Compound; System; Theory; Result
first transition state in the aqueous cleavage of the Ge-O bond of Ge(OH)3-OH by HCl; "3 further explicit waters, etchant at 1 mol/L, its parts already together, associative path; at this point: Ge-Cl forms"; ωB97M-V/SMD//B3LYP-D4; "Wiberg bond index (WBI) for the Ge-O bond to the departing group 0.78; charge of the central Ge in Knizia's intrinsic atomic orbital scheme 1.70 e; IAO charge on the leaving O -0.86 e; WBI of the forming Ge–Cl bond 0.27"
TS2 (Ge–O bond cleavage, GeO2 model cluster GeCl3-OGeH3, aqueous F⁻ etchant); "3 further explicit waters, etchant at 1 mol/L, associative path; at this point: Ge-O forms"; ωB97M-V/SMD//B3LYP-D4; "Wiberg bond index (WBI) for the Ge-O bond to the departing group 0.72; charge of the central Ge in Knizia's intrinsic atomic orbital scheme 1.31 e; IAO charge on the leaving O -0.90 e; WBI of the forming Ge–O bond 0.05"
second intermediate in the aqueous cleavage of the Ge-O bond of Ge(OH)2F-OSiH3 (a cluster model of SiGe's oxide) by F⁻; "3 further explicit waters, etchant at 1 mol/L, associative path; at this point: adduct"; ωB97M-V/SMD//B3LYP-D4; "Wiberg bond index (WBI) for the Ge-O bond to the departing group 0.60; charge of the central Ge in Knizia's intrinsic atomic orbital scheme 1.75 e; IAO charge on the leaving O -1.01 e"
first transition state in the aqueous cleavage of the Ge-O bond of GeH2(GeH3)-OH (a cluster model of germanium) by H3PO4; "3 further explicit waters, etchant at 1 mol/L, associative path; at this point: Ge-O forms and H transfer"; ωB97M-V/SMD//B3LYP-D4; "Wiberg bond index (WBI) for the Ge-O bond to the departing group 0.53; charge of the central Ge in Knizia's intrinsic atomic orbital scheme 0.66 e; IAO charge on the leaving O -0.80 e; WBI of the forming Ge–O bond 0.18"
second transition state in the aqueous cleavage of the Ge-O bond of GeH2(SiH3)-OH (a cluster model of SiGe) by OH⁻; "3 further explicit waters, etchant at 1 mol/L, associative path; at this point: Ge-O breaks and H transfer"; ωB97M-V/SMD//B3LYP-D4; "Wiberg bond index (WBI) for the Ge-O bond to the departing group 0.21; charge of the central Ge in Knizia's intrinsic atomic orbital scheme 0.64 e; IAO charge on the leaving O -0.87 e"
the second intermediate in the aqueous cleavage of the Ge-O bond of GeCl3-OGeH3 (a cluster model of GeO2) by H3PO4; "3 further explicit waters, etchant at 1 mol/L, associative path; at this point: adduct"; ωB97M-V/SMD//B3LYP-D4; "Wiberg bond index (WBI) for the Ge-O bond to the departing group 0.44; charge of the central Ge in Knizia's intrinsic atomic orbital scheme 1.27 e; IAO charge on the leaving O -0.77 e"
first-formed intermediate in the aqueous reaction of OH⁻ with the GeO2 model cluster GeCl2(OH)-OGeH3 that breaks the germanium–oxygen bond; "3 further explicit waters, etchant at 1 mol/L, associative path; at this point: adduct"; ωB97M-V/SMD//B3LYP-D4; "Wiberg bond index (WBI) for the Ge-O bond to the departing group 0.74; charge of the central Ge in Knizia's intrinsic atomic orbital scheme 1.50 e; IAO charge on the leaving O -0.92 e"
second intermediate in the aqueous cleavage of the Ge-O bond of GeH3-OH by HF; "3 further explicit waters, etchant at 1 mol/L, associative path; at this point: adduct"; ωB97M-V/SMD//B3LYP-D4; "Wiberg bond index (WBI) for the Ge-O bond to the departing group 0.24; charge of the central Ge in Knizia's intrinsic atomic orbital scheme 0.84 e; IAO charge on the leaving O -0.74 e; Wiberg bond order of the new Ge–F bond 0.45"
second intermediate in the aqueous cleavage of the Ge-O bond of GeCl(OH)2-OGeH3 (a cluster model of GeO2) by H2O2 (keeping its O-O bond); "3 further explicit waters, etchant at 1 mol/L, associative path; at this point: adduct"; ωB97M-V/SMD//B3LYP-D4; "Wiberg bond index (WBI) for the Ge-O bond to the departing group 0.48; charge of the central Ge in Knizia's intrinsic atomic orbital scheme 1.59 e; IAO charge on the leaving O -0.78 e"
first transition state in the aqueous cleavage of the Ge-O bond of Ge(OH)3-OGeH3 (a cluster model of GeO2) by acid hydrolysis with H3O⁺; "3 further explicit waters, etchant at 1 mol/L, associative path; at this point: Ge-O forms and H transfer"; ωB97M-V/SMD//B3LYP-D4; "Wiberg bond index (WBI) for the Ge-O bond to the departing group 0.58; charge of the central Ge in Knizia's intrinsic atomic orbital scheme 1.75 e; IAO charge on the leaving O -0.82 e; WBI of the forming Ge–O bond 0.26"
second intermediate in the aqueous cleavage of the Ge-O bond of Ge(OH)3-OSi(OH)3 (a cluster model of SiGe's oxide) by HF with H3O⁺; "3 further explicit waters, etchant at 1 mol/L, its parts already together, associative path; at this point: adduct"; ωB97M-V/SMD//B3LYP-D4; "Wiberg bond index (WBI) for the Ge-O bond to the departing group 0.36; charge of the central Ge in Knizia's intrinsic atomic orbital scheme 1.80 e; IAO charge on the leaving O -0.85 e; Wiberg bond order of the new Ge–F bond 0.54"
Ge(OH)2F–OSiH3 molecule in water; initial state, bond at the dash not yet attacked; ωB97M-V/SMD//B3LYP-D4; "Wiberg bond index (WBI) for the Ge-O bond to the departing group 0.77; charge of the central Ge in Knizia's intrinsic atomic orbital scheme 1.88 e; IAO charge on the leaving O -0.97 e; highest occupied MO energy -11.279 eV; ε_LUMO (orbital may be diffuse) 0.424 eV"
first intermediate in the aqueous cleavage of the Ge-O bond of Ge(OH)3-OGe(OH)3 (a cluster model of GeO2) by water; "3 further explicit waters, in pure water, associative path; at this point: adduct"; ωB97M-V/SMD//B3LYP-D4; "Wiberg bond index (WBI) for the Ge-O bond to the departing group 0.70; charge of the central Ge in Knizia's intrinsic atomic orbital scheme 1.74 e; IAO charge on the leaving O -0.94 e"
third transition state in the aqueous cleavage of the Ge-O bond of GeCl3-OGeH3 (a cluster model of GeO2) by water; "3 further explicit waters, in pure water, associative path; at this point: H transfer"; ωB97M-V/SMD//B3LYP-D4; "Wiberg bond index (WBI) for the Ge-O bond to the departing group 0.53; charge of the central Ge in Knizia's intrinsic atomic orbital scheme 1.28 e; IAO charge on the leaving O -0.84 e"
third transition state in the aqueous cleavage of the Ge-O bond of Ge(OH)3-OGeH3 (a cluster model of GeO2) by F⁻; "3 further explicit waters, etchant at 1 mol/L, associative path; at this point: Ge-O breaks"; ωB97M-V/SMD//B3LYP-D4; "Wiberg bond index (WBI) for the Ge-O bond to the departing group 0.12; charge of the central Ge in Knizia's intrinsic atomic orbital scheme 1.74 e; IAO charge on the leaving O -0.85 e"
Ge(GeH3)3–OGeH3 molecule in water; initial state, bond at the dash not yet attacked; ωB97M-V/SMD//B3LYP-D4; "Wiberg bond index (WBI) for the Ge-O bond to the departing group 0.74; charge of the central Ge in Knizia's intrinsic atomic orbital scheme 0.45 e; IAO charge on the leaving O -0.94 e; highest occupied MO energy -8.904 eV; ε_LUMO (orbital may be diffuse) 1.010 eV"